Calculated properties

## Cu2AlGaTe4 [C2]
DFT-r2SCAN results
reciprocal of the direction-averaged inverse hole effective mass: 0.243 mₑ
enthalpy of mixing ΔH_mix from the I-42d end members CuGaTe2 and CuAlTe2: 0.718 meV per atom

## Mg5CdHg2Se8 [Cm]
DFT-r2SCAN results
reciprocal of the direction-averaged inverse hole effective mass: 0.325 mₑ
enthalpy of mixing ΔH_mix from the R3m end members Cd3HgSe4 and Mg3HgSe4: 0.390 meV per atom

## Cd4ZnS5 [Imm2]
DFT-r2SCAN results
reciprocal of the direction-averaged inverse hole effective mass: 0.403 mₑ

## K2CdSnS4 [I-4]
DFT-r2SCAN results
reciprocal of the direction-averaged inverse hole effective mass: 0.889 mₑ